DFT results

optB88-vdW//rev-vdW-DF2 predicts that the dissociation of adsorbed H2O into adsorbed OH and H on CH2CHCH2-precovered Mo(110) (2.7 CH2CHCH2 per nm²) (1.12 nm² cell) (remark: the same calculation in rev-vdW-DF2 missed its lab check on clean surfaces' barriers; any barrier to entering the layer is left out) has a transition-state energy relative to the gas-phase reactant of -0.20 eV.

rev-vdW-DF2 predicts that the reaction Ru(C6H6)(tmm)* → Ru(CH2C(CH)CH2)(C6H6)* + H* on Ru(0001) precovered with 12.6 O per nm² (1.59 nm² cell, tmm: trimethylenemethane) (remark: this method missed its lab check on clean surfaces' barriers; the barrier may be too low, as DFT didn't follow the whole path; any barrier to entering the layer is left out) has a transition-state energy relative to the gas-phase reactant of 0.13 eV.

r2SCAN+rVV10//rev-vdW-DF2 gives the reaction HF* → F* + H* on Si-terminated tetragonal MoSi2(112) precovered with 14.5 F per nm² (1.24 nm² cell) (remark: the same calculation in rev-vdW-DF2 missed its lab check on clean surfaces' barriers; the layer has a lower arrangement that the search missed; the surface itself rearranges; the layer rearranges into a higher form than its reference, and a lower one may exist; may include a further rebuilding of the surface) a transition-state energy relative to the gas-phase reactant of 0.53 eV and a change in transition-state energy from the clean surface, with both energies relative to the gas of 0.50 eV.

r2SCAN+rVV10//rev-vdW-DF2 gives Al(Me-amd)(CH3)2* → Al(CH3)2* + Me-amd* on Al/Co-terminated CoAl(110) (Me-amd: N,N'-dimethylacetamidinate) (remark: the same calculation in rev-vdW-DF2 missed its lab check; the barrier may be far too high, as the path may not begin at the reactant's lowest pose; the slab's lower magnetic state isn't used) a transition-state energy relative to the gas-phase reactant of -1.83 eV.

RPBE//rev-vdW-DF2 predicts that the reaction Ir(acac)3* → Ir(acac)2* + acac* on Ir(111) precovered with 1.2 acac per nm² (1.61 nm² cell, acac: acetylacetonate) (remark: the barrier may be far too high, as the path may not begin at the reactant's lowest pose; any barrier to entering the layer is left out; DFT didn't follow the whole path) has a transition-state energy relative to the gas-phase reactant of 4.19 eV.

r2SCAN+rVV10//rev-vdW-DF2 predicts that the reaction Ni(CO)4* → Ni(CO)3* + CO* on Ni/Si-terminated NiSi(111) precovered with 2.6 H per nm² (1.16 nm² cell) (remark: the same calculation in rev-vdW-DF2 missed its lab check on clean surfaces' barriers; only an estimate, as no saddle converged) has a transition-state energy relative to the gas-phase reactant of -1.00 eV.

RPBE//rev-vdW-DF2 gives the reaction Rh(C2H4)2(Cp)* → Rh(C2H4)(Cp)* + C2H4* on Rh(111) precovered with 5.1 H per nm² (1.57 nm² cell) (remark: a lower path, on which other bonds change too, may exist; any barrier to entering the layer is left out; only an estimate, as no saddle converged) a transition-state energy relative to the gas-phase reactant of 1.32 eV.

optB88-vdW//rev-vdW-DF2 predicts that Al(CH3)3_ads → Al(CH3)2_ads + CH3_ads on the Al/Ni-terminated (110) face of NiAl (areal density of preadsorbed Ni = 22.4 nm⁻²) (0.94 nm² cell) (remark: the same calculation in rev-vdW-DF2 missed its lab check on clean surfaces' barriers; the surface itself rearranges) has a transition-state energy relative to the gas-phase reactant of -2.09 eV and a change in transition-state energy from the clean surface, with both energies relative to the gas of -1.36 eV.

optB88-vdW//rev-vdW-DF2 predicts that SiHF3* → SiHF2* + F* on the Si-terminated C54-TiSi2(111) surface (remark: the same calculation in rev-vdW-DF2 missed its lab check; a lower path, on which other bonds change too, may exist) has a transition-state energy relative to the gas-phase reactant of 0.85 eV.

optB88-vdW//rev-vdW-DF2 predicts that the reaction Cu(hfac)2* → Cu(CF3C(O)CC(CF3)O)(hfac)* + H* on Al-terminated θ-CuAl2(001) precovered with 15.9 Al per nm² (1.83 nm² cell, hfac: hexafluoroacetylacetonate) (remark: the same calculation in rev-vdW-DF2 missed its lab check on clean surfaces' barriers; only an estimate, as no saddle converged) has a transition-state energy relative to the gas-phase reactant of -2.55 eV.

RPBE//rev-vdW-DF2 gives H elimination from adsorbed cyclo[C(CH2CH3)CH2CH2CH2CH] to adsorbed cyclo[C(CH2CH3)CH2CH2CHCH] plus adsorbed H on the Si-terminated NiSi2(111) surface a transition-state energy relative to the gas-phase reactant of 1.12 eV.